formula	case	theory	WBI of the Ce–O bond to the ligand's carboxyl group	lowest Wiberg bond order from Ce to the ligand's alcohol OH	highest Wiberg bond order from Ce to the ligand's alcohol OH	ligand amine N–Ce Wiberg bond order	smallest Ce–O(water) Wiberg bond index (WBI)	highest Wiberg bond index (WBI) between Ce and a coordinated water molecule
aqueous [Ce(C6H12NO4)(H2O)4]²⁺	distorted dodecahedral, doublet, ligand bound by 2 alcohol OH, 1 amine N and 1 carboxyl O, protonated at coordinated alcohol O ×2; ligand, in any protonation state: bicinate	ωB97M-V/SMD//B3LYP-D4 with no outer waters	0.51	0.29	0.31	0.26	0.28	0.32